DFT results

YSc₅AlN₇ in Cm, neutral nitrogen-site vacancy (site 1 of 7), vs. pure elements, 28 atoms/cell / r²SCAN / formation energy: 4.15 eV
InGa₆Sb₇ in Cm, neutral gallium-site vacancy (site 4 of 6), vs. pure elements, 42 atoms/cell / r²SCAN (remark: doubtful) / formation energy: 2.42 eV
PdAu in Pmma, neutral gold-site vacancy, Au-rich environment, 32 atoms per supercell / GGA-PBEsol / formation energy: 1.58 eV
Ca₃Mg₂Al in Cmmm, neutral calcium-site vacancy (next to 3 Al, 6 Ca and 5 Mg), vs. pure elements, 36 atoms/cell / LDA (remark: doubtful: it includes the strain energy of another functional's geometry) / formation energy: 1.70 eV
Zn₄STe₃ in Amm2, neutral sulfur-site vacancy, vs. pure elements, 32 atoms/cell / PBEsol+D3 (remark: doubtful: it includes the strain energy of another functional's geometry) / formation energy: 4.24 eV
Bi₄As₃ in R-3m, neutral bismuth-site vacancy (6-fold site), Bi-rich environment, 28 atoms per supercell / HSE (remark: doubtful: it includes the strain energy of another functional's geometry) / formation energy: 0.07 eV
Zr3PdAu2Zn3 in P-62m, neutral H interstitial, 27-atom cell, from the pure elements / BEEF-vdW (remark: doubtful: it includes the strain energy of another functional's geometry) / formation energy: 0.27 eV
Sr₂Au₄AgSn₃ in P-4m2, neutral gold-site vacancy (site 1 of 3), vs. pure elements, 30 atoms/cell / PET-MAD-S 1.6 (machine-learned potential) / formation energy: 0.72 eV
In6N2P3Sb in Pm, neutral N vacancy (site 1 of 2), 24-atom cell, from the pure elements / MACE-MPA-0 (machine-learned potential) / formation energy: -0.07 eV
TaNbV₂O₁₀ in P1, neutral vanadium-site vacancy (5-fold site), vs. pure elements, 28 atoms/cell / GGA-PBEsol (remark: doubtful: it relaxed to a cell whose proportions differ from the given one's by over 8%) / formation energy: 11.55 eV
RuPtNi2Al4 in P4/mmm, neutral Pt-on-Al antisite, 32-atom cell, from the pure elements / BEEF-vdW (remark: doubtful: it includes the strain energy of another functional's geometry) / formation energy: 1.12 eV
Pb₆S₂SeTe₃ in C2, neutral selenium-on-sulfur antisite defect (site 1 of 2), vs. pure elements, 36 atoms/cell / r²SCAN / formation energy: -0.11 eV
La₅Al₂Sn in I4/mcm, neutral lanthanum-site vacancy (14-fold site), vs. pure elements, 32 atoms/cell / PET-OMAD-S (machine-learned potential) / formation energy: 1.67 eV
Rh3Cu in I4/mmm, neutral Cu-on-Rh antisite (site 1 of 2), 32-atom cell, Cu-rich / r²SCAN / formation energy: 0.54 eV
LaPt2ZnSi in P4/nmm, neutral Pt-on-Si antisite, 30-atom cell, from the pure elements / HSE (remark: doubtful: it includes the strain energy of another functional's geometry) / formation energy: 0.73 eV
Mg₃Ru in I4/mmm, neutral magnesium-site vacancy (site 3 of 3), Ru-rich environment, 32 atoms per supercell / GGA-PBEsol / formation energy: 1.31 eV
V₆Ge₂P in P31m, neutral oxygen interstitial defect, vs. pure elements, 27 atoms/cell / HSE (remark: doubtful: it includes the strain energy of another functional's geometry) / formation energy: -2.18 eV
MgCd₅S₂Te₄ in Cm, neutral sulfur-site vacancy (next to 2 Cd and 2 Mg), vs. pure elements, 24 atoms/cell / PET-OMat-S+D3(BJ) (machine-learned potential) / formation energy: 3.25 eV
NaInP in C2/m, neutral phosphorus-site vacancy, vs. pure elements, 36 atoms/cell / r2SCAN+rVV10 (remark: doubtful) / formation energy: 1.73 eV
RuBr3 in P63/mcm, neutral Br vacancy, 24-atom cell, Ru-rich / r2SCAN+rVV10 / formation energy: 1.60 eV
NpB₂ in P6/mmm, neutral boron-site vacancy, B-rich environment, 24 atoms per supercell / OFR2 (remark: doubtful: it includes the strain energy of another functional's geometry) / formation energy: 3.07 eV
Zn₆S₂SeTe₃ in Cm, neutral zinc-site vacancy (site 6 of 6), vs. pure elements, 36 atoms/cell / MACE-MPA-0 (machine-learned potential) / formation energy: 1.71 eV
HfTiZnGa in I-4m2, neutral titanium-on-gallium antisite defect, vs. pure elements, 32 atoms/cell / r²SCAN / formation energy: 1.58 eV
La3Pt2NiIn3 in P31m, neutral Ni interstitial, 27-atom cell, from the pure elements / SOGGA (remark: doubtful: it includes the strain energy of another functional's geometry) / formation energy: 0.88 eV